First-principles data

single Si adatom on the Al(111) surface
functional: transition-state theory on PBEsol
remark: the same calculation in r2SCAN+rVV10 missed its lab check on barriers; the prefactor is assumed, and may be tenfold off; only a scale, as the barrier is under 3 kT
jump rate per path along the easiest diffusion direction at 25 °C: 1.6e+12 s⁻¹
jump rate per path along the easiest diffusion direction at 100 °C: 2.6e+12 s⁻¹
jump rate per path along the easiest diffusion direction at 250 °C: 5e+12 s⁻¹
jump rate per path along the easiest diffusion direction at 400 °C: 7.7e+12 s⁻¹